Task: estimate the DD-PBE0 on HSE06 geometries result for interstitial Fe in monoclinic HfO2 (space group P21/c) (charge +1, spin 3/2, about Ci symmetry, nucleus: O with 1 Fe at 2.01 Å and 3 Hf at 2.09 to 2.18 Å, 2.01 Å from the atom with the most spin, mean of 2 alike) (remark: the sign means little, as η is near 1).
Answer: quadrupole coupling eQVzz/h of ¹⁷O -1.30 MHz

Q: What does r2SCAN on HSE06 geometries give for the (H(i) + C(O)) complex in α-quartz silicon dioxide (space group P3221) (charge 0, spin 1/2, about C1 symmetry, nucleus: O with 2 Si at 1.61 to 1.62 Å, 2.79 Å from the atom with the most spin)?
A: The quadrupole coupling eQVzz/h of ¹⁷O is -4.83 MHz and the net spin on the atom (in its Voronoi cell) is 0.022 electrons.